Relaxed structures from a DFT study of Al on Zr's site next to Si on Zr's site in ZrO2 (P21/c)

They can include metastable forms and reference structures, such as a clean host or a free molecule. Learned potentials proposed many of the starting structures, and made any amorphous part.

A periodic cell (AlO96SiZr46, charge -1), relaxed in HSE06:
144
Lattice="-4.2653 -10.3944 -5.2491 4.2653 -10.3944 5.2491 -11.1837 5.1972 5.2491" pbc="T T T"
Zr -3.477 -10.311 -3.716
O -4.935 -9.037 -2.782
O -4.469 -6.512 -2.487
O -4.353 -11.546 -2.196
O -2.5 -14.622 -1.871
O -7.731 -9.501 -1.894
O -2.578 -9.459 -1.876
O -2.573 -4.259 -1.865
Zr -6.015 -10.642 -1.48
Zr -6.015 -5.408 -1.509
Zr -3.822 -13.22 -1.109
Zr -8.935 -8.03 -1.112
Zr -3.787 -8.036 -1.123
O -2.114 -17.267 -0.766
O -7.267 -12.086 -0.778
O -2.08 -12.095 -0.757
O -7.239 -6.889 -0.785
O -2.119 -6.892 -0.782
O -12.494 -6.831 -0.732
O -0.224 -19.834 -0.254
O -0.198 -14.366 -0.123
O -5.398 -14.319 -0.06
O -0.245 -9.152 -0.135
O -10.513 -9.125 -0.149
O -5.365 -9.135 -0.133
O -10.524 -3.955 -0.113
O -5.196 -3.897 -0.107
O -10.081 -6.481 0.109
O -4.92 -6.435 0.141
O -4.974 -11.678 0.235
Si -1.713 -1.895 0.643
O -0.078 -1.669 0.566
O -2.742 -3.208 0.691
O -3.026 -13.928 0.777
O -8.17 -8.719 0.762
O -3.051 -8.705 0.783
O -13.407 -3.564 0.774
O -8.158 -3.524 0.779
Zr -1.366 -17.972 1.106
Zr -6.511 -12.794 1.139
Zr -1.344 -12.776 1.081
Zr -11.663 -7.587 1.091
Zr -6.474 -7.564 1.099
Zr -1.335 -7.589 1.099
Zr -11.705 -2.421 1.082
Zr -6.479 -2.356 1.1
Zr -4.248 -15.369 1.541
Zr 0.901 -15.39 1.511
Zr -9.394 -10.184 1.524
Zr -4.26 -10.179 1.542
Zr 0.9 -10.158 1.494
Zr -9.403 -4.988 1.521
Zr -4.181 -4.938 1.534
Zr 0.859 -4.935 1.53
Zr -4.254 0.245 1.503
O -2.398 -0.871 1.736
O -7.695 -6.119 1.843
O -2.514 -6.037 1.794
O -7.695 -0.896 1.827
O -2.539 -16.518 1.873
O -7.704 -11.305 1.859
O -2.555 -11.312 1.852
O -12.89 -6.143 1.855
O -5.807 -14.265 2.535
O -0.659 -14.255 2.501
O -10.942 -9.067 2.487
O -0.675 -9.086 2.492
O -5.812 -9.036 2.505
O -10.967 -3.872 2.491
O -5.797 -3.845 2.48
O -5.804 1.342 2.474
O -0.582 -3.945 2.648
O -5.375 -16.925 2.749
O -10.518 -11.757 2.739
O -0.207 -11.721 2.722
O -0.225 -6.571 2.743
O -10.52 -6.531 2.735
O -5.323 -6.477 2.745
O -10.525 -1.329 2.741
O -5.351 -1.314 2.731
O -5.379 -11.728 2.802
O 1.726 -9.407 3.321
O -8.622 -14.661 3.368
O -3.451 -14.679 3.42
O -8.634 -9.498 3.416
O -3.482 -9.492 3.414
O -8.626 -4.296 3.383
O -3.458 -4.249 3.361
O -8.639 0.954 3.376
Zr -6.958 -15.839 3.733
Zr -12.085 -10.625 3.698
Zr -1.783 -10.609 3.716
Zr -12.106 -5.428 3.708
Zr -6.938 -5.415 3.724
Zr -1.724 -5.363 3.715
Zr -12.069 -0.256 3.728
Zr -6.961 -0.195 3.709
Zr -6.957 -10.643 3.761
Zr 0.509 -13.164 4.067
Zr -9.836 -8.014 4.146
Zr 0.489 -8.035 4.114
Zr -9.855 -2.817 4.137
Zr -9.91 -13.315 4.165
Zr -4.694 -13.219 4.171
Zr -4.688 -8.01 4.159
Zr -4.697 -2.809 4.151
Zr -9.941 2.374 4.194
O 2.182 -11.802 4.36
O -8.148 -1.679 4.44
O -8.17 -12.13 4.466
O -2.971 -12.099 4.47
O -8.128 -6.895 4.462
O -2.992 -6.875 4.454
O -11.29 1.072 5.041
O -6.255 -9.145 5.127
O -1.103 -9.124 5.115
O -6.264 -3.94 5.108
O -10.968 -11.739 5.383
O -5.829 -11.688 5.394
O -0.632 -11.64 5.358
O -10.936 -6.481 5.363
O -5.817 -6.481 5.429
O -0.646 -6.442 5.375
O -10.956 -1.358 5.386
O -5.816 -1.262 5.361
O -9.084 -8.681 6.044
O -3.911 -8.712 6.005
O 1.221 -8.703 6.005
O -9.074 -3.51 5.97
O -3.947 -3.53 6.018
O -9.037 1.653 6.005
Zr -2.23 -7.555 6.321
Zr -7.399 -2.365 6.338
Zr -7.411 -7.538 6.404
Zr -5.153 -10.157 6.767
Zr -5.172 -4.982 6.803
O -8.599 -11.312 7.066
O -3.473 -6.138 7.119
O -8.571 -6.027 7.071
O -8.609 -0.928 7.094
O -6.702 -9.025 7.725
O -6.777 -3.883 7.726
O -6.395 -6.437 8.185
Al -7.904 -5.228 8.692

A periodic cell (AlO96SiZr46, charge -1), relaxed in DD-r2SCAN (20.6% exact exchange):
144
Lattice="-4.2734 -10.3983 -5.2344 4.2734 -10.3983 5.2344 -11.1317 5.1992 5.2344" pbc="T T T"
Zr -3.483 -10.312 -3.706
O -4.94 -9.037 -2.764
O -4.459 -6.512 -2.486
O -4.347 -11.549 -2.199
O -7.729 -9.518 -1.873
O -2.592 -9.472 -1.853
O -2.52 -14.645 -1.844
O -2.588 -4.272 -1.843
Zr -6.005 -10.639 -1.474
Zr -6.003 -5.401 -1.504
Zr -3.821 -13.215 -1.105
Zr -8.915 -8.023 -1.107
Zr -3.785 -8.028 -1.117
O -2.096 -17.291 -0.778
O -7.24 -12.102 -0.785
O -2.068 -12.113 -0.77
O -7.206 -6.907 -0.797
O -2.103 -6.908 -0.795
O -12.454 -6.842 -0.74
O -0.239 -19.832 -0.243
O -0.207 -14.365 -0.116
O -5.391 -14.324 -0.055
O -0.254 -9.15 -0.127
O -10.491 -9.123 -0.141
O -5.358 -9.137 -0.123
O -10.503 -3.953 -0.106
O -5.191 -3.89 -0.1
O -10.045 -6.477 0.105
O -4.897 -6.429 0.136
O -4.953 -11.68 0.229
Si -1.702 -1.895 0.639
O -0.072 -1.668 0.556
O -2.737 -3.196 0.699
O -3.03 -13.909 0.795
O -8.158 -8.699 0.778
O -3.057 -8.682 0.802
O -13.382 -3.541 0.788
O -8.148 -3.5 0.795
Zr -1.354 -17.984 1.102
Zr -6.489 -12.8 1.139
Zr -1.337 -12.78 1.079
Zr -11.625 -7.59 1.09
Zr -6.449 -7.567 1.098
Zr -1.327 -7.591 1.097
Zr -11.668 -2.42 1.081
Zr -6.455 -2.357 1.098
Zr -4.23 -15.377 1.538
Zr 0.902 -15.394 1.506
Zr -9.364 -10.188 1.521
Zr -4.246 -10.184 1.541
Zr 0.901 -10.161 1.491
Zr -9.373 -4.99 1.518
Zr -4.158 -4.933 1.526
Zr 0.856 -4.937 1.526
Zr -4.237 0.242 1.502
O -2.375 -0.859 1.72
O -7.662 -11.285 1.841
O -2.528 -11.291 1.832
O -12.837 -6.123 1.836
O -7.653 -6.097 1.822
O -2.484 -6.015 1.773
O -7.654 -0.87 1.805
O -2.511 -16.504 1.853
O -5.788 -14.265 2.534
O -0.656 -14.253 2.501
O -10.91 -9.064 2.487
O -0.67 -9.081 2.493
O -5.797 -9.035 2.509
O -10.934 -3.867 2.49
O -5.778 -3.842 2.48
O -5.784 1.348 2.475
O -0.58 -3.931 2.638
O -5.343 -16.929 2.738
O -10.469 -11.757 2.727
O -0.19 -11.721 2.71
O -0.208 -6.567 2.733
O -10.475 -6.53 2.722
O -5.291 -6.477 2.734
O -10.479 -1.324 2.73
O -5.32 -1.313 2.72
O -5.347 -11.73 2.79
O 1.723 -9.423 3.327
O -8.596 -14.676 3.375
O -3.444 -14.702 3.43
O -8.614 -9.516 3.427
O -3.477 -9.511 3.424
O -8.604 -4.313 3.392
O -3.448 -4.261 3.366
O -8.615 0.945 3.384
Zr -6.923 -15.835 3.724
Zr -12.036 -10.62 3.69
Zr -1.765 -10.603 3.708
Zr -12.059 -5.419 3.699
Zr -6.902 -5.406 3.714
Zr -1.707 -5.356 3.706
Zr -12.021 -0.245 3.72
Zr -6.929 -0.183 3.7
Zr -6.923 -10.635 3.752
Zr 0.52 -13.158 4.056
Zr -9.795 -8.006 4.135
Zr -4.663 -8.001 4.149
Zr 0.5 -8.028 4.105
Zr -9.813 -2.808 4.125
Zr -4.671 -2.8 4.142
Zr -9.869 -13.306 4.153
Zr -4.667 -13.215 4.16
Zr -9.907 2.389 4.192
O 2.205 -11.813 4.342
O -8.118 -12.147 4.439
O -2.931 -12.121 4.441
O -8.074 -6.911 4.435
O -2.953 -6.89 4.426
O -8.095 -1.694 4.411
O -11.254 1.079 5.038
O -6.23 -9.142 5.124
O -1.089 -9.126 5.108
O -6.235 -3.938 5.102
O -0.601 -11.639 5.338
O -10.88 -6.474 5.343
O -5.775 -1.254 5.342
O -10.91 -11.732 5.363
O -5.786 -11.684 5.375
O -5.774 -6.477 5.411
O -0.617 -6.441 5.356
O -10.898 -1.35 5.368
O -9.053 -8.657 6.047
O -3.892 -8.691 6.005
O 1.228 -8.688 6.005
O -9.04 -3.489 5.969
O -3.929 -3.51 6.019
O -9.001 1.672 6.005
Zr -2.199 -7.559 6.306
Zr -7.354 -2.366 6.322
Zr -7.366 -7.54 6.388
Zr -5.115 -10.159 6.752
Zr -5.138 -4.984 6.79
O -8.533 -11.289 7.029
O -8.506 -6.007 7.041
O -3.425 -6.119 7.086
O -8.545 -0.906 7.061
O -6.663 -9.019 7.716
O -6.739 -3.877 7.716
O -6.344 -6.427 8.164
Al -7.853 -5.219 8.67

A periodic cell (AlO96SiZr46, charge -1), relaxed in r2SCAN:
144
Lattice="-4.2817 -10.4501 -5.2588 4.2817 -10.4501 5.2588 -11.1779 5.2251 5.2588" pbc="T T T"
Zr -3.494 -10.362 -3.727
O -4.956 -9.081 -2.78
O -4.469 -6.544 -2.495
O -4.356 -11.608 -2.208
O -7.753 -9.566 -1.879
O -2.598 -9.523 -1.856
O -2.527 -14.722 -1.847
O -2.594 -4.296 -1.849
Zr -6.023 -10.697 -1.48
Zr -6.02 -5.431 -1.507
Zr -3.835 -13.284 -1.112
Zr -8.945 -8.067 -1.114
Zr -3.799 -8.073 -1.124
O -2.101 -17.381 -0.786
O -7.264 -12.165 -0.792
O -2.072 -12.179 -0.78
O -7.229 -6.943 -0.805
O -2.109 -6.945 -0.803
O -12.497 -6.88 -0.749
O -0.237 -19.942 -0.249
O -5.414 -14.395 -0.056
O -0.21 -14.437 -0.119
O -10.531 -9.168 -0.143
O -5.38 -9.182 -0.125
O -0.258 -9.195 -0.13
O -10.544 -3.973 -0.108
O -5.213 -3.908 -0.104
O -10.078 -6.509 0.107
O -4.91 -6.457 0.14
O -4.968 -11.737 0.232
Si -1.712 -1.905 0.643
O -0.073 -1.679 0.564
O -2.751 -3.215 0.708
O -3.043 -13.975 0.803
O -8.187 -8.739 0.786
O -3.068 -8.721 0.81
O -13.432 -3.555 0.798
O -8.179 -3.513 0.804
Zr -1.359 -18.066 1.111
Zr -6.512 -12.858 1.147
Zr -1.341 -12.839 1.085
Zr -11.665 -7.623 1.096
Zr -6.47 -7.598 1.106
Zr -1.331 -7.624 1.105
Zr -11.71 -2.428 1.088
Zr -6.479 -2.364 1.105
Zr 0.901 -15.466 1.511
Zr -4.25 -15.448 1.544
Zr -9.401 -10.233 1.526
Zr -4.265 -10.228 1.545
Zr 0.898 -10.207 1.495
Zr -9.41 -5.01 1.523
Zr 0.856 -4.958 1.532
Zr -4.171 -4.949 1.53
Zr -4.256 0.248 1.506
O -2.388 -0.863 1.729
O -7.692 -11.339 1.846
O -2.54 -11.343 1.834
O -12.884 -6.149 1.839
O -7.683 -6.124 1.826
O -2.494 -6.043 1.777
O -7.683 -0.871 1.809
O -2.523 -16.582 1.857
O -5.815 -14.335 2.545
O -0.666 -14.323 2.51
O -10.955 -9.109 2.497
O -5.824 -9.078 2.519
O -0.68 -9.126 2.503
O -10.979 -3.886 2.5
O -5.803 -3.859 2.489
O -5.811 1.356 2.484
O -0.59 -3.949 2.647
O -10.506 -11.818 2.741
O -0.192 -11.779 2.723
O -10.512 -6.564 2.736
O -0.207 -6.601 2.748
O -5.31 -6.509 2.749
O -10.517 -1.332 2.744
O -5.34 -1.319 2.734
O -5.362 -17.014 2.752
O -5.367 -11.788 2.804
O 1.724 -9.475 3.347
O -8.631 -14.753 3.395
O -8.649 -9.566 3.447
O -3.494 -9.56 3.445
O -8.638 -4.337 3.412
O -3.463 -4.284 3.387
O -8.651 0.947 3.405
O -3.461 -14.777 3.451
Zr -6.951 -15.92 3.744
Zr -12.08 -10.678 3.709
Zr -1.775 -10.661 3.727
Zr -12.104 -5.451 3.718
Zr -6.928 -5.438 3.733
Zr -1.714 -5.387 3.727
Zr -12.068 -0.252 3.738
Zr -6.957 -0.188 3.719
Zr -6.951 -10.694 3.773
Zr 0.514 -13.229 4.072
Zr 0.496 -8.075 4.122
Zr -9.855 -2.826 4.142
Zr -9.911 -13.378 4.171
Zr -4.692 -13.285 4.178
Zr -9.837 -8.05 4.152
Zr -4.686 -8.045 4.166
Zr -4.695 -2.817 4.158
Zr -9.95 2.398 4.209
O 2.206 -11.877 4.361
O -2.969 -6.927 4.442
O -8.129 -1.705 4.428
O -8.152 -12.211 4.455
O -2.948 -12.183 4.456
O -8.109 -6.948 4.452
O -6.261 -9.189 5.146
O -1.102 -9.171 5.13
O -6.266 -3.959 5.124
O -11.307 1.086 5.062
O -10.952 -11.79 5.39
O -5.81 -11.742 5.402
O -0.609 -11.695 5.364
O -10.922 -6.505 5.368
O -5.799 -6.509 5.44
O -0.622 -6.472 5.383
O -10.94 -1.355 5.394
O -5.799 -1.259 5.368
O -3.913 -8.731 6.038
O 1.227 -8.731 6.036
O -9.08 -3.503 6.002
O -9.042 1.683 6.039
O -9.093 -8.697 6.079
O -3.951 -3.524 6.052
Zr -2.212 -7.592 6.337
Zr -7.399 -7.573 6.421
Zr -7.386 -2.373 6.354
Zr -5.143 -10.205 6.781
Zr -5.165 -5.003 6.819
O -8.572 -11.341 7.056
O -3.446 -6.146 7.115
O -8.548 -6.035 7.072
O -8.584 -0.908 7.09
O -6.699 -9.062 7.751
O -6.778 -3.898 7.751
O -6.379 -6.46 8.208
Al -7.891 -5.252 8.712
